| Crystal | Space group | System | Theory | Remark | Result |
|---|---|---|---|---|---|
| SiZrO4 | I-4m2 | -1.2% isotropic strain within the (001) plane | SevenNet-l3i5 (machine-learned potential) | - | strain energy E_s 2.735 meV per atom; average in-plane normal stress (+ tensile, − compressive) -3.107 GPa |
| Rb2AgInBr6 | Fm-3m | - | DFT (PBE) | doubtful: the gap is so narrow that the bands may be crossed or inverted | calculated direct band gap 0.050 eV |